Calculated properties

Within r²SCAN, substitutional Ni on the Ir site at the Σ3 (112)[1-10] symmetric tilt grain boundary of CsCl-type IrAl (solute on the Ir site 1.4 Å away from the interface plane, boundary area of 0.88 nm² per solute atom) (remark: not checked against measurements) is found to have a solute segregation energy, referenced to a substitutional site in bulk IrAl (negative values favour segregation) of -0.32 eV.
initially bare Au(111), after adsorbing 1.1 Cl per nm² (0.87 nm² cell) was studied in RPBE//r2SCAN+rVV10 (remark: r2SCAN+rVV10 missed its lab check on level shifts), where its work function equals 5.17 eV and its work function change relative to the unmodified surface equals 0.17 eV.
heavily silicon-doped BAs (F-43m, 2.3×10²¹ dopant atoms/cm³ on 6.25% of the arsenic sites) (periodic dopants in the neutral charge state, lattice vectors of the r2SCAN-relaxed undoped host, spin-orbit effects omitted) was studied in HSE06 on r2SCAN geometries (remark: not checked against measurements; the Fermi level is uncertain), where its distance of EF below the VB edge equals 0.574 eV and its conduction band minimum relative to the Fermi level equals 2.244 eV.
Within r2SCAN+rVV10, a top Sn atom (originally bonded to 6 F) carrying 1 NH2 (the surface has 1 F fewer) on SnF4(001) (1.65 nm² cell) is found to have a Bader net atomic charge (NAC) of Sn of 2.76 e, a total ligand charge from Bader analysis of -0.41 e, a displacement of the Sn atom away from the surface of 0.05 Å, a minimum Sn-surface bond length of 2.05 Å and a Nb(Sn–surface), remaining of 3.
Within DD-PBE0 on HSE06 geometries, Sn_Ga-Va_Ga in cubic gallium(III) arsenide (charge 0, spin 1, about Cs symmetry, nucleus: Sn with 4 As at 2.58 to 2.61 Å, part of the defect, 5.93 Å from the atom with the most spin) (remark: probably depends on the cell's size) is found to have a N↑ − N↓ in the atom's Voronoi cell of 0.008 electrons.
Within ωB97M-V//ωB97X-D3(BJ), gaseous Co(MeCp)(C4H6) (name: (butadiene)(methylcyclopentadienyl)cobalt) (remark: not checked against measurements; the double hybrid and the other functionals disagree) is found to have an IP_vert of 6.70 eV and an IE_ad of 6.31 eV.
Within rev-vdW-DF2, solid Er2(OtBu)2(C5H5)4 (P21/c phase, molecular solid, 2 formula units in each primitive cell) is found to have a dens. of 1.986 g/cm3, a unique-axis length of 15.596 Å and a lowest non-acoustic phonon frequency at the Gamma point of 17 1/cm.
Within G0W0@ωB97X-D3(BJ)//ωB97X-D3(BJ), gaseous Rh(Me-amd)2 (name: bis(N,N'-dimethylacetamidinato)rhodium) (remark: not checked against measurements) is found to have a binding energy of the occupied level numbered 7 from the HOMO, degenerate sets counted once of 7.5 eV, a binding energy of the occupied level numbered 8 from the HOMO, degenerate sets counted once of 7.9 eV, a binding energy of the occupied level numbered 9 from the HOMO, degenerate sets counted once of 7.9 eV, a binding energy of the occupied level numbered 10 from the HOMO, degenerate sets counted once of 8.3 eV, a binding energy of the occupied level numbered 11 from the HOMO, degenerate sets counted once of 9.3 eV and a binding energy of the occupied level numbered 12 from the HOMO, degenerate sets counted once of 9.4 eV.
Within optB88-vdW//rev-vdW-DF2, the elementary step Rh(1,5-cyclooctadiene)(cyclopentadienyl)* → Rh(cyclo[CH2CH2CHCHCH2CHCHCH])(cyclopentadienyl)* + H* over Rh(100) (cod: 1,5-cyclooctadiene) (remark: the same calculation in rev-vdW-DF2 missed its lab check) is found to have an intrinsic activation energy of the surface step, from the adsorbed reactant of 1.01 eV and a transition-state level on the energy profile, with the gas-phase reactant as zero of -0.94 eV.
A C atom (in C2H6Al; bonded to 3 H and Al; one of 2 alike) of the adsorbed product of the step AlMe3 → AlMe2* + Me* on bare Al(111) surface (adsorption density 0.91 nm⁻²) was studied in PBEsol ΔSCF on r2SCAN+rVV10 geometries (remark: its lab check passed, but had no case like this; the product may have lower forms), where its C 1s core-level binding energy relative to EF (calibrated against one experimental peak) equals 283.44 eV.
A Ga atom (bonded to 5 O at 1.89 to 2.02 Å) (the lower in coupling of 2 such) in glassy Ga2O3 (quenched sample no. 5, free of defects) was studied in HSE06 on r2SCAN geometries (remark: such values missed their lab check; a learned potential made the glass), where its ⁷¹Ga quadrupole coupling C_Q (eQV_zz/h) equals -8.3 MHz.
Within r2SCAN+rVV10, the band of the symmetric N-C stretch of CH3 bonded to N (3 modes per cell) at the reacting site after the step Hf-O-H* + Zr(NMe2)4 → Hf-O-Zr(NMe2)3* + HNMe2 (earlier: HfCl4 binds at O-H and loses Cl as HCl, then H2O replaces the grafted group's Cl with OH, releasing HCl (three times)) on α-cristobalite SiO2(101) with 4.9 single silanols per nm² (1.6 nm² cell) (remark: such values missed their lab check in r2SCAN+rVV10; the product may have lower forms) is found to have a lowest harmonic frequency in the band of 931 1/cm and a harmonic vibrational frequency of the band's highest mode of 974 1/cm.
Within r2SCAN+rVV10, the etch reaction ZnCl2(s) + PEt3(g) → ZnCl2(PEt3)(g) of bulk ZnCl2 (space group Pna21) is found to have an energy of the overall reaction per atom removed of 0.31 eV.
Au_In in bixbyite indium sesquioxide (space group Ia-3, cubic) (charge +1, spin 1/2, on the In site with 6 O at a mean 2.18 Å, about Ci symmetry, nucleus: In with 6 O at 2.12 to 2.27 Å, 3.38 Å from the atom with the most spin, mean of 2 alike) was studied in DD-PBE0 on HSE06 geometries (remark: this charge is never the stable one; the sign means little, as η is near 1), where its CQ(¹¹⁵In) equals 83.6 MHz.
Within PBEsol ΔSCF on r2SCAN geometries, Mg_Si-Ti_Si in 4H-silicon carbide (4H polytype, charge -2, on the Si site with 4 C at 1.88 to 1.89 Å, atom: Mg with 4 C at 2.08 to 2.09 Å, part of the defect) (remark: such values missed their lab check, which had only other elements; the frozen core may make Mg's shifts 10 to 20% too large) is found to have a Mg 2p core-level binding energy shift relative to substitutional Mg on the Si site in charge state -2 of 0.14 eV.
monolayer boron phosphide on a polar monolayer of CuInP2Se6 (2×2 on 1×1 cells, the polar layer strained to fit, the polar layer's dipole away from boron phosphide, which lies on its side without the Cu) was studied in HSE06-D3(BJ) on r2SCAN+rVV10 geometries (remark: not checked against measurements), where its vacuum-to-vacuum electrostatic potential step (top minus bottom) equals -0.272 V.
Sc_C in diamond (carbon) (charge 0, spin 1/2, about Cs symmetry, nucleus: C with 3 C at 1.46 to 1.51 Å and 1 Sc at 1.86 Å, with the most spin, mean of 2 alike) was studied in HSE, where its A_iso(¹³C) equals 46.7 MHz, its dipolar part of the ¹³C hyperfine interaction, (A∥ − A_iso)/2 equals 40.3 MHz, its N↑ − N↓ in the atom's Voronoi cell equals 0.312 electrons, its PAW-sphere s spin population of the atom equals 0.013 electrons and its p contribution to the site's PAW-sphere spin magnetisation equals 0.216 electrons.
The band of the rock of CH3 bonded to In (2 modes per cell) at the reacting site after the step InMe3 → InMe2* + Me* on pristine Mo(110) (slab model with a cell area of 1.1 nm²) was studied in GGA-PBEsol (remark: not checked against measurements; the product may have lower forms), where its infrared intensity per cell for polarization perpendicular to the surface equals 0.4 km/mol.
Within r2SCAN+rVV10, an O atom (bonded to C, and to Si of the surface; accepting an H bond from O) of intact adsorbed MeCHO on a-Si2N2O whose surface holds 1.7 NH2, 3.4 OH and 3.4 NH per nm² (adsorption density 0.85 nm⁻²) (remark: one small patch, and a learned potential made the glass; the surface is metastable, as it has a lower form; at best metastable, as a reacted form is lower) is found to have a bond distance R(O–C) of 1.42 Å, a r(O_ads–Si_surf) of 1.70 Å, a H···A hydrogen-bond length (accepted from O) of 1.96 Å and a perpendicular height above the outermost heavy atom of the adsorbate-free substrate of -0.4 Å.
Within HSE, a regular Al-O bond near the interface of Al2O3 on Si(001) (1.8 Å into the amorphous Al2O3 from interface 1, the upper (001) face of Si against Al2O3, total charge 0, reaction: Al-O + H2O → Al-OH + H-O) (remark: one path at one site in one model; an end point may not be fully relaxed; the path dips below its start; not checked against measurements) is found to have a ΔE = E_final − E_initial of -0.48 eV.
Within HSE, Va_Al-H_i in cubic aluminum arsenide (most stable geometry for each charge state) (remark: the spin is unsure; not checked against measurements) is found to have a formation energy change ΔE_form of the defect in charge state 0 for a -1.5% hydrostatic change in cell volume of -18 meV, a formation energy change ΔE_form of the defect in charge state 0 for a +1.5% hydrostatic change in cell volume of 1 meV, a strain-induced change in formation energy of the defect in charge state 0, most favourable orientation, (001) biaxial strain of -2% of -97 meV, a strain-induced change in formation energy of the defect in charge state 0, most favourable orientation, (001) biaxial strain of +2% of -67 meV, a strain-induced shift in formation energy for the lowest-energy defect orientation, uniaxial stress along [110], -1% strain, q = 0 of -33 meV and a strain-induced shift in formation energy for the lowest-energy defect orientation, uniaxial stress along [110], +1% strain, q = 0 of -26 meV.
Within PBEsol on HSE06 geometries, Ti_i in diamond cubic silicon (space group Fd-3m, cubic) (charge 0, spin 1, about C3v symmetry, nucleus: Si with 4 Si at 2.34 to 2.35 Å, 4.52 Å from the atom with the most spin, mean of 6 alike) (remark: the ground state is unsure) is found to have a N↑ − N↓ in the atom's Voronoi cell of 0.008 electrons.
A C atom (bonded to H and 2 C; one of 3 alike) of intact adsorbed pyridine on bare α-Al2O3(0001) (coverage 0.73 per nm²) was studied in r2SCAN ΔSCF on r2SCAN+rVV10 geometries (remark: not checked against measurements), where its initial-state part of the C 1s shift (relative to C bonded to H and 2 C in gaseous pyridine, a mean over 3 such atoms) equals 1.42 eV.
Within r²SCAN, Bi_Se in zinc blende ZnSe (remark: the spin is unsure) is found to have an unpaired-electron count n_unp at a net charge of +1 of 2, an unpaired-electron count n_unp at a net charge of 0 of 1, an unpaired-electron count n_unp at a net charge of -1 of 0.0, a Bi local moment for q = +1 (PAW sphere) of 0.82 μ_B and a Bi local moment for q = 0 (PAW sphere) of 0.39 μ_B.